Simulation summary

Task: estimate the HSE06@PBE result for AgAsO2 [C2, No. 5] (uniaxial [001] strain of +1.5%, laterally clamped).
Answer: calculated band gap 3.6 eV